A surface Al atom (bonded to 3 F and 3 O; 0.8 Å below the surface's top heavy atom; one of 14 alike) of fluorinated α-Al₂O₃(0001) (15.3 bridging F/nm²) was studied in r2SCAN+rVV10, where its bond length Al-F equals 1.76 Å and its bond length Al-O equals 1.92 Å.
perovskite (SrTiO₃)_4 containing 1 substitutional Ba at Sr positions ((110) film at -2% biaxial strain, space group Pmm2) was studied in HSE06 on r2SCAN+rVV10 geometries (remark: not checked against measurements; for one orientation of the dopants; its symmetry isn't settled), where its computed band gap equals 3.4 eV.
Within r2SCAN + Boltzmann transport with a constant mean free path, LaAuIn (space group P6̄2m, hexagonal) (r2SCAN-relaxed structure) (remark: this method missed its lab check; so anisotropic that a polycrystal's value can lie far from the mean) is found to have an apparent carrier density from the size of the mean Hall coefficient at 295 K of 0.866 ×10²² cm⁻³ and a Hall mobility at 295 K per nm of mean free path of 2.61 cm²/(V s).
Si-O bond breaking by H₃PO₄(aq) in a cluster model of HSQ (SiH(OSiH₃)₂-OSiH₃) (3 extra explicit H2O, [etchant] = 1 M, associative pathway) was studied in PBE0-D3(BJ)/SMD//B3LYP-D4 (remark: this method missed its lab check), where its Gibbs energy barrier at 25 °C (largest rise from the reactants or any minimum reached first) equals 73.9 kJ/mol and its log10 of the Eyring rate per bond in s⁻¹ (25 °C, 1 mol/L of etchant) equals -0.2.
charge-compensated Sr-doped tetragonal Hf₀.₅Zr₀.₅O₂ (P42/nmc) with Sr on 3.12% of cation sites and vacancies on 1.56% of O sites (-1% biaxial strain relative to the polar phase's (111) plane, lowest-energy orientation for this phase, one Zr₁₆Hf₁₅SrO₆₃ SQS cell) was studied in r2SCAN (remark: not checked against measurements; the tetragonal cell is distorted, and is tetragonal only on average), where its shortest edge of the pseudocubic cell equals 5.110 Å, its middle edge of the pseudocubic cell equals 5.115 Å and its longest edge of the pseudocubic cell equals 5.187 Å.
Within PBEsol, perovskite NdAlO3 (stress-free, space group Pnma, pseudocubic axes a ≤ b ≤ c, single domain at 0 K and fixed strain) (remark: functionals give different space groups) is found to have a mean static permittivity of 22.1, a static permittivity along a of 20.4, a static permittivity along b of 23.0 and a static permittivity along c of 23.0.
Carbon in an interstitial position (Cᵢ) in β-silicon nitride (space group P6₃/m, hexagonal) (charge 0, Cs symmetry, atom: the defect's C, with 1 N and 3 Si as neighbours) was studied in PBEsol at r2SCAN's lattice, where its single-atom (Einstein) wavenumber (stiffest axis, with all other atoms held) equals 837 cm-1.
Within RPBE ΔSCF on r2SCAN+rVV10 geometries, an O atom (bonded to C, and to Rh of the surface; one of 3 alike) of intact adsorbed dicobalt hexacarbonyl tert-butylacetylene on clean Rh(111) surface (adsorbed at a surface density of 1.01 × 10¹⁴ per cm²) (remark: not checked against measurements; at best metastable, as a reacted form is lower) is found to have a core-level O 1s binding-energy shift (relative to O bonded to C in gaseous CCTBA, after adding the adsorbate-free surface's work function) of -3.52 eV.
W(CO)6 adsorbed on AlN(0001), with NH2 on three in four of the top Al atoms and NH3 on the rest (coverage 1.00 per nm², intact) was studied in r2SCAN+rVV10 (remark: the slab has an unscreened polarization field), where its net Bader charge on the adsorbate equals -0.03 e and its vacuum level shift on adsorption equals 0.28 eV.
the reaction IrCl(CO)2* → IrCl(CO)* + CO* on Ir(111) was studied in harmonic transition-state theory on optB88-vdW//rev-vdW-DF2 (remark: the same calculation in rev-vdW-DF2 missed its lab check on barriers), where its log10 of the forward rate constant in s⁻¹ (200 °C) equals 8.9, its log10 of the forward rate constant in s⁻¹ (300 °C) equals 9.6, its log10 of the forward rate constant in s⁻¹ (400 °C) equals 10.2 and its log10 of the backward rate constant in s⁻¹ (300 °C, per site at unit coverages) equals 6.3.
the reaction RuO2* → RuO* + O* on Al-terminated RuAl(100) was studied in harmonic transition-state theory on r2SCAN+rVV10//rev-vdW-DF2 (remark: the same calculation in rev-vdW-DF2 missed its lab check on barriers; an earlier saddle may be higher; only an estimate, as no saddle converged), where its log10 of the forward rate constant in s⁻¹ (200 °C) equals 2.8, its log10 of the forward rate constant in s⁻¹ (300 °C) equals 4.4, its log10 of the forward rate constant in s⁻¹ (400 °C) equals 5.6, its log10 of the backward rate constant in s⁻¹ (300 °C, per site at unit coverages) equals 8.3 and its log10 of the reaction probability per collision from the gas (300 °C) equals 0.0.
gaseous OsCp (name: (cyclopentadienyl)osmium) was studied in ωB97M-V//ωB97X-D3(BJ) (remark: not checked against measurements; a structure keeps a stray imaginary mode), where its adiabatic ionization energy equals 6.03 eV and its vertical electron affinity equals 0.67 eV.
Hydrogen in an interstitial position (Hᵢ) in boron carbide (B₄C) (space group Cm, monoclinic) was studied in HSE06 (remark: a lower state may be missing), where its highest stable charge equals 1 e and its lowest stable charge equals -1 e.
Within PBE0-D3(BJ)//ωB97X-D3(BJ), gaseous Zn(SiMe3)2 (name: bis(trimethylsilyl)zinc) (remark: not checked against measurements) is found to have a vertical ionization energy of 7.23 eV, an adiabatic ionization energy of 6.68 eV, an adiabatic electron affinity of 0.13 eV and an anion vertical detachment energy of 0.70 eV.
Within detailed balance with unit sticking on optB88-vdW//rev-vdW-DF2, SiF₂I₂ adsorbate on NbSi₂(101̄2), Si-terminated (remark: the same calculation in rev-vdW-DF2 missed its lab check on binding energies) is found to have a log10 of the desorption rate constant in s⁻¹ (200 °C) of 11.2, a log10 of the desorption rate constant in s⁻¹ (300 °C) of 12.1 and a log10 of the desorption rate constant in s⁻¹ (400 °C) of 12.7.
wurtzite AlN alloyed with Sc at 50% of the cation sites ((0001) thin film, in-plane biaxial strain 0%, one Al₂₄Sc₂₄N₄₈ quasirandom supercell, homogeneous ferroelectric switching along the path through the planar h-BN-like configuration) was studied in HSE06 on r2SCAN+rVV10 geometries (remark: not checked against measurements), where its switching barrier equals 77.0 meV per formula unit.
the conversion of adsorbed TaF₅ and adsorbed AlH₂ into adsorbed TaF₄ and adsorbed AlH₂F on Al-terminated Al₃Ta(110) was studied in RPBE//rev-vdW-DF2, where its activation barrier from the separately adsorbed reactants equals 0.05 eV.
Within r2SCAN + T-matrix and Boltzmann transport, nitrogen-site hydrogen (H(N)) in c-boron nitride (+2 charge state, 1 × 10²⁰ defects per cm³, at 300 K within the relaxation time approximation, excluding scattering by free carriers) (remark: this method missed its lab check on dopants that give free carriers; the defect's scattering is probably a little low) is found to have a phonon frequency (below which 50% of the heat is carried) of 6.1 THz and a phonon mean free path (below which 50% of the heat is carried) of 450 nm.
Within r2SCAN-D4//ωB97X-D3(BJ), the electron-attachment-induced cleavage of vapor-phase SiHClI₂ into neutral SiHI₂ and the atomic chlorine anion (remark: not checked against measurements) is found to have a thermochemical threshold energy at 0 K of 0.76 eV.
the gas-phase dissociative ionization e⁻ + AlH3(NMe3) → AlH2(NMe3)⁺ + H + 2 e⁻ was studied in PBE0-D3(BJ)//ωB97X-D3(BJ) (remark: not checked against measurements), where its thermochemical threshold energy at 0 K equals 8.86 eV.
Within PBEsol on r2SCAN geometries, the recoil ejection of O from the surface of bare α-quartz SiO2(0001), closed by siloxane bridges (outermost O atom with 2 O-Si bonds to the surface, recoil along the outward surface normal, 1.44 nm² cell, 0 K) (remark: not checked against measurements) is found to have a frozen-atom removal energy (to take neutral O far away with every atom frozen) of 9.23 eV.
Within ωB97M-V/SMD//B3LYP-D4 with no outer waters and a literature proton hydration energy, the aqueous equilibrium [VO2(OH)2]⁻ ⇌ [VO3(OH)]²⁻ + H⁺ (remark: this method missed its lab check; the method's mean absolute error on like measurements is 4.1 log units) is found to have a pKa at 25 °C of 14.3 and a standard Gibbs energy of reaction at 25 °C of 81.4 kJ/mol.
Within r2SCAN, a Zn atom (bonded to 3 O; 3.81 Å from the defect) at an O vacancy holding one H (charge -1; as H on metal; the missing O was bonded to 1 In and 2 Zn; nearest metals Zn at 1.8 Å, Zn at 2.0 Å, In at 2.2 Å, In at 3.2 Å and Zn at 3.3 Å) in a-In-Zn-O (cation ratio In:Zn = 1:2) (remark: not checked against measurements; a learned potential made the glass; it may ionize in a larger cell; metals trap two of the electrons, and in HSE06 such forms are almost never as stable as charge +1; without the cell's charged background, about 0.2 eV higher per unit of positive charge; with the core hole its sign may differ) is found to have an initial-state Zn 1s binding-energy shift (relative to its element's mean in the defect-free film) of 0.63 eV and an initial-state Zn 1s binding-energy shift (relative to the same atom without the defect) of -0.03 eV.
Within PBEsol ΔSCF on r2SCAN+rVV10 geometries, a surface Ta atom (bonded to 5 N, and to F of the adsorbate; 0.7 Å below the adsorbate-free surface's top heavy atom; one of 3 alike) beside reacted MoF6 (split into F5Mo (on N and Ta) and F (on Ta)) on clean cubic TaN(100) in a distorted geometry (adsorbed at a surface density of 0.65 × 10¹⁴ per cm²) (remark: its lab check passed, but had no case like this; the thin slab distorts; the surface is metastable, as it has a lower form; the slab is probably too thin, so it may be 0.4 eV off; other products may be lower) is found to have a core-level Ta 4f7/2 binding-energy shift (relative to the substrate's own line) of 0.04 eV.
the gas-phase ion-pair formation e⁻ + WF5(OSiMe3) → WF4(OSiMe3)⁺ + F⁻ + e⁻ was studied in B2GP-PLYP-D3(BJ)//ωB97X-D3(BJ) (remark: not checked against measurements), where its thermochemical threshold energy at 0 K equals 8.93 eV.
the electron-attachment-induced cleavage of vapor-phase FeCl₂(CO)₂ into neutral FeCl(CO)₂ and the atomic chlorine anion was studied in PBE0-D3(BJ)//ωB97X-D3(BJ) (remark: not checked against measurements; a ground state's spin is unsure), where its thermochemical threshold energy at 0 K equals -0.24 eV.
Within HSE06+rVV10 on r2SCAN+rVV10 geometries, single Sn atom on suspended single-layer 1T-SnS₂ with one V_S in the top face (remark: the same calculation in r2SCAN+rVV10 missed its lab check) is found to have an energy relative to the free atom (at the transition state for passing through) of -1.16 eV and an energy relative to an adatom on the pristine sheet (at the transition state for passing through) of 1.11 eV.
Within r2SCAN+rVV10, a single Zn atom on freestanding graphene with a double vacancy (at the saddle point for penetration through the sheet) is found to have a distance from the sheet's mid-plane of 1.33 Å, a Bader charge of Zn of 0.68 e, a Hirshfeld moment of Zn of 0.00 μB, a net spin moment of 0 μB, a shortest Zn-C distance of 2.10 Å and a deformation energy of the sheet of 0.99 eV.
Zirconium-site gallium (Ga(Zr)) in m-zirconia (charge -1, atom: Zr with 7 O at 2.06 to 2.30 Å, 3.5 Å from the defect) was studied in HSE06 ΔSCF on r2SCAN geometries (remark: such values missed their lab check, which had only other elements), where its core-level Zr 3d binding-energy shift (relative to the perfect crystal) equals -0.37 eV.
A Ga atom (neighbours O at 1.81, 1.83 and 1.91 Å; H at 1.59 Å; nearest metal Zn at 2.87 Å; 1.59 Å from the defect) at an O vacancy holding one H (charge +1; as H on metal; the missing O was bonded to 2 Ga and 1 Zn; nearest metals Ga at 1.7 Å, Zn at 1.8 Å, Ga at 3.0 Å, Zn at 3.5 Å and Zn at 3.5 Å) in amorphous Ga-Zn oxide (Ga:Zn = 1:5) was studied in LAK ΔSCF on r2SCAN geometries (remark: not checked against measurements; a learned potential made the glass; includes a lasting rearrangement of the glass; without the cell's charged background, about 0.2 eV higher per unit of positive charge), where its core-level Ga 2p binding-energy shift (relative to its element's mean in the defect-free film) equals 0.15 eV.
A Ga atom (bonded to 4 O; 3.82 Å from the defect) at interstitial H (charge +1; as a hydroxyl; nearest metals Ga at 2.4 Å, Zn at 2.5 Å, In at 2.5 Å, Zn at 2.7 Å and In at 2.7 Å) in amorphous multicomponent oxide with In, Ga and Zn cations in a mole ratio of 4:2:3 was studied in LAK on r2SCAN geometries (remark: such values missed their lab check; a learned potential made the glass), where its quadrupole coupling C_Q of ⁷¹Ga equals 17.5 MHz.
a regular Al-O bond near the interface of Al2O3 on GaN(0001) (1.6 Å into the amorphous Al2O3 from interface 1, the Ga face, (0001), of GaN against Al2O3, total charge 0, reaction: Al-O + H2O → Al-OH + H-O) was studied in r2SCAN (remark: one path at one site in one model; the bonds that change differ from those named; a higher saddle may be missing; more than one step, with one saddle converged; only H's modes are counted; not checked against measurements), where its zero-point correction to the forward barrier (with hydrogen) equals -0.057 eV, its zero-point correction to the forward barrier (with deuterium) equals -0.040 eV, its zero-point correction to the reverse barrier (with hydrogen) equals -0.023 eV, its zero-point correction to the reverse barrier (with deuterium) equals -0.016 eV, its zero-point correction to the reaction energy (with hydrogen) equals -0.033 eV and its zero-point correction to the reaction energy (with deuterium) equals -0.024 eV.